crystal & case & functional & remark & E(0/-1) − Ev, orthorhombic HfO2 [eV] & E(-1/-2) − Ev, orthorhombic HfO2 [eV] \\
\hline
interface-adjacent O vacancy for o-HfO2(100) on a-SiO2 & 0.3 Å into the orthorhombic HfO2 from interface 1 & HSE & one site in one model; this method missed its lab check & 5.04 & 5.13 \\